Simulation summary

| formula | symmetry | case | functional | remark | result |
|---|---|---|---|---|---|
| Ti3SnO8 | R-3 | - | TPSS | - | hole mass (harmonic mean over directions) 0.756 m_e |
| In2Ga2AlP5 | C2 | C2 order | MS2 | - | hole mass (harmonic mean over directions) 0.259 m_e |
| tetragonal BaCaTi₂O₆ | P4/mmm | pressurized to 12 GPa | GLLB-SC | doubtful | hole mass (harmonic mean over directions) 1.340 m_e |
| Cu2InAlO4 | P2/m | - | GGA-PBE | - | hole mass (harmonic mean over directions) 1.238 m_e |
| tetragonal Cs₂Pb₂Cl₃Br₃ | P4̄m2 | - | PBEsol+D3 | - | hole mass (harmonic mean over directions) 0.149 m_e |
| orthorhombic MgCd₂Zn₃O₆ | C222 | ε_biax = +1% in the (010) plane, all other strains zero | PBEsol+D3 | - | hole mass (harmonic mean over directions) 0.351 m_e |
| rhombohedral ZrSnGeSi₃N₈ | R3m | -1.2% uniaxial strain parallel to [0001] | GLLB-SC | - | hole mass (harmonic mean over directions) 0.596 m_e |
| tetragonal Ag₃Cl₂Br | I4/mmm | - | GFN1-xTB (tight binding) | - | hole mass (harmonic mean over directions) 0.665 m_e; shear modulus (Hill average) 6.51 GPa; Young's modulus (Hill average) 18.83 GPa; elastic constant C11 70.32 GPa; elastic constant C12 62.55 GPa |
| wurtzite AlN | P63mc | - | GGA-PBEsol | - | hole mass (harmonic mean over directions) 0.640 m_e |
| LuNbO4 | P21 | - | GGA-PBEsol | doubtful | hole mass (harmonic mean over directions) 2.056 m_e |
| tetragonal zirconium titanate (ZrTiO₄) | I4₁/amd | +1.5% (100) biaxial strain | GGA-PBE | - | hole mass (harmonic mean over directions) 2.946 m_e; energy relative to the unstrained cell 5.481 meV/atom; mean in-plane stress, positive in tension 4.509 GPa |
| orthorhombic sodium lanthanum titanate (NaLaTi₂O₆) | Pmm2 | pressurized to 2.5 GPa | DFT-LDA | doubtful | hole mass (harmonic mean over directions) 1.193 m_e |